Calculated properties

| compound | space group | system | theory | result | experiment |
|---|---|---|---|---|---|
| As4 Sc5 Se1 | I4/m | - | PBEsol | bulk elastic modulus 93 GPa | - |
| ordered Sn0.4Ge0.6S0.2Te0.8 | Cm | - | optPBE-vdW | calculated widest band gap in the vicinity of the Fermi level 0.489 eV; calculated HOMO-LUMO energy gap ΔEHL 0.489 eV | - |
| Hf3 N6 Sc2 Y1 | C2/m | (010) surface, 9.6 Å thick film | PET-MAD-S 1.6 (machine-learned potential) | surface energy per unit area 3.14 J/m2 | - |
| hexagonal Gd2O3 | - | hydrogen substituting for oxygen (4-fold site), site fraction 1/18 | HSE06 | calculated widest band gap in the vicinity of the Fermi level 5.029 eV; calculated HOMO-LUMO energy gap ΔEHL 0.000 eV; net magnetic moment of the simulation cell (spin only) 85 Bohr magnetons; largest single-site spin moment (m_max) 6.900 Bohr magnetons | undoped Gd2O3 (Ia-3): band gap = 5.6 eV |